- the gas-phase reaction Y(OMe)3 + NH3 → Y(NH2)(OMe)2 + MeOH: PBE0-D3(BJ) (remark: not checked against measurements) enthalpy of reaction at 298 K 77.5 kJ mol⁻¹, entropy of reaction at 298 K and 1 bar -4 J/(mol K)
- gas-phase reaction PH2(NHMe) → PH + MeNH2: r2SCAN-D4//PBE0-D3(BJ) (remark: not checked against measurements) enthalpy of reaction at 298 K 202.0 kJ mol⁻¹
- gas-phase reaction InCl2(NHiPr) → InHCl2 + HN=CMe2: ωB97M-V//PBE0-D3(BJ) (remark: not checked against measurements) enthalpy of reaction at 298 K 78.4 kJ mol⁻¹, Gibbs free energy of reaction at 298 K and 1 bar 28 kJ mol⁻¹, Gibbs free energy of reaction at 500 K and 1 bar -10 kJ mol⁻¹, Gibbs free energy of reaction at 700 K and 1 bar -47 kJ mol⁻¹
- gas-phase reaction MoOCl4 + SiF(OH)(OSiH3)2 → Mo(OSiF(OSiH3)2)(OH)Cl4, second reactant: a molecular model of a silanol beside a fluoride; surface modeled: silica: ωB97M-V//ωB97X-D3(BJ) (remark: not checked against measurements) ΔH_rxn at 298 K 44.8 kJ mol⁻¹, ΔrG(100 °C, 1 bar) 122.7 kJ mol⁻¹, ΔrG(200 °C, 1 bar) 143.5 kJ mol⁻¹, ΔrG(300 °C, 1 bar) 164.1 kJ mol⁻¹, ΔrG(400 °C, 1 bar) 184.4 kJ mol⁻¹
- gas-phase ligand exchange Al(CH3CH(CH3)O)(CH3)2 + SiH2Cl2 → Al(CH3CH(CH3)O)(CH3)Cl + SiH2ClCH3: CCSD(T)//ωB97X-D3(BJ) (remark: not checked against measurements) ΔH_rxn at 298 K -80.9 kJ mol⁻¹
- vapor-phase reaction of Rh(acac)(CO) with SiH₄ to form the oxidative-addition product RhH(SiH₃)(acac)(CO), acac: acetylacetonate: r2SCAN-D4//ωB97X-D3(BJ) (remark: the same calculation in ωB97M-V missed its lab check on transition metals' reaction enthalpies; the bond is only partly broken in the product) ΔH_rxn at 298 K -181.9 kJ mol⁻¹
- the gas-phase reaction TaF5 → TaF4 + F: ωB97M(2)//PBE0-D3(BJ) enthalpy of reaction at 298 K 576.5 kJ mol⁻¹
- the gas-phase reaction SiH2F2 → SiHF2 + H: ωB97M-V//PBE0-D3(BJ) (remark: not checked against measurements) enthalpy of reaction at 298 K 403.8 kJ mol⁻¹
- gas-phase reaction RuO2 → RuO + O: ωB97M-V//PBE0-D3(BJ) (remark: not checked against measurements; spin-orbit coupling is treated only roughly) enthalpy of reaction at 298 K 514.5 kJ mol⁻¹
- gas-phase formation of SiCl(CH₃)₃ and Al(CH₃)Cl₂ from Si(CH₃)₄ and AlCl₃ via ligand exchange: PBE0-D3(BJ)//ωB97X-D3(BJ) (remark: not checked against measurements) ΔH_rxn at 298 K 23.1 kJ mol⁻¹
- gas-phase reaction MoO2Cl2 + H2 → MoO2HCl + HCl: CCSD(T)//PBE0-D3(BJ) (remark: not checked against measurements) enthalpy of reaction at 298 K 115.7 kJ mol⁻¹
- the gas-phase protolysis SiCl4 + CH3OH → SiCl3OCH3 + HCl: r2SCAN-D4//ωB97X-D3(BJ) ΔH_rxn at 298 K -29.9 kJ mol⁻¹